compound; space group; theory; result
BaLaNi4Si2; P-6m2, No. 187; DFT-r2SCAN; "electric field gradient Vzz at Ba -24.8 ×10²¹ V/m²; Ba quadrupolar asymmetry parameter ηQ 0.00; magnitude of CQ(Ba) 142 MHz; highest Ba NQR frequency 70.8 MHz; electric field gradient Vzz at La -17.5 ×10²¹ V/m²; La quadrupolar asymmetry parameter ηQ 0.00"
K3WF7; Cm, No. 8; r2SCAN+U; "electric field gradient Vzz at W -20.7 ×10²¹ V/m²; W quadrupolar asymmetry parameter ηQ 0.30"
Mg4NbRh5; P4/mmm; DFT-r2SCAN; "electric field gradient Vzz at Nb 3.75 ×10²¹ V/m²; Nb quadrupolar asymmetry parameter ηQ 0.00; magnitude of CQ(Nb) 29.0 MHz; highest Nb NQR frequency 4.84 MHz"
Gd3SbO3; C2/m, No. 12; DFT-r2SCAN; "electric field gradient Vzz at Sb 3.22 ×10²¹ V/m²; Sb quadrupolar asymmetry parameter ηQ 0.80; magnitude of CQ(Sb) 42.3 MHz; highest Sb NQR frequency 11.6 MHz"